First-principles data

MnCoAl2 (I4/mmm); r²SCAN; formation energy -0.35 eV per atom
tetragonal CaTaRh2 (P4/mmm); r²SCAN; states at the Fermi level per eV per atom of its element (Ca 3d) 0.43; states at the Fermi level per eV per atom of its element (Ta 5d) 0.88; states at the Fermi level per eV per atom of its element (Rh 4d) 0.46
hexagonal ScAg2Al (P63/mmc); r²SCAN; colour CIELAB (L*) 77; colour CIELAB (a*) 0.00; colour CIELAB (b*) 2; colour CIELAB (C*) 2
monoclinic C8H5NiS3Se2 (P21); r2SCAN+rVV10; mean Bader basin volume (Ni) 12.7 Å³; mean Bader basin volume (C) 10.8 Å³; mean Bader basin volume (H) 6.4 Å³; mean Bader basin volume (Se) 29.0 Å³; mean Bader basin volume (S) 27.3 Å³
monoclinic MnPd3Au (C2/c); r²SCAN; sizes of spin moments (with spin-orbit coupling, Mn) 4.25 μB
monoclinic LiAc2TcO6 (P21/c); r²SCAN; Curie Weiss temperature 28 K
ZnScCrS4 (Imma); HSE06; theoretical band gap 2.03 eV
Ag3VO4 (Pmn21); r²SCAN; distance to the next valence band 0.03 eV
tetragonal Hf2Pt3Zn (P4mm); r²SCAN; shear modulus 68.0 GPa; Young's modulus 182 GPa; Poisson ratio 0.34; density 16.4 g/cm³; hydrostatic bulk modulus 183 GPa; universal anisotropy index 1.1
tetragonal FeRh5Al4 (P4/mmm); r²SCAN; mean Bader charge (Fe) 0.70 e; mean Bader charge (Rh) -1.81 e; mean Bader charge (Al) 2.08 e
monoclinic La2PtGe (P21/m); r²SCAN; colour CIELAB (L*) 75; colour CIELAB (a*) 2; colour CIELAB (b*) 5; colour CIELAB (C*) 5
monoclinic NaCaGeO3(OH) (P21); r²SCAN; elastic constant (C11) 123 GPa; elastic constant (C12) 64.6 GPa; elastic constant (C13) 57.9 GPa; elastic constant (C22) 139 GPa; elastic constant (C23) 51.7 GPa; elastic constant (C33) 133 GPa
orthorhombic AlBr2Cl (Amm2); r2SCAN+rVV10; electrons per atom (filled shells, Al 3p) 1.6; electrons per atom (filled shells, Br 4p) 5.3; band centre from the valence band top (filled shells, Br 4p) -1.84 eV; electrons per atom (filled shells, Cl 3p) 5.4; band centre from the valence band top (filled shells, Cl 3p) -2.71 eV
trigonal Ta4Au2CN (P-3m1); r²SCAN; plasma frequency 4.62 eV; rms Fermi velocity 5.22 ×10⁵ m/s; resistivity times mean free path 13.0 ×10⁻¹⁶ Ω m²; lowest plasma frequency 3.72 eV; highest plasma frequency 5.00 eV; resistivity times mean free path along best axis 10.8 ×10⁻¹⁶ Ω m²
orthorhombic ScHf (Pmmn); r²SCAN; quadrupole coupling size (Hf) 920 MHz; highest NQR line (Hf) 184 MHz
ZrFeP (Pnma); r²SCAN; elastic constant (C44) 116 GPa; elastic constant (C55) 94.9 GPa; elastic constant (C66) 143 GPa